{"compound": "Rb₂AsCl₅", "space_group": "I4mm, No. 107", "method": "r²SCAN", "remark": "without LO-TO splitting", "highest zone-center phonon [cm-1]": 383}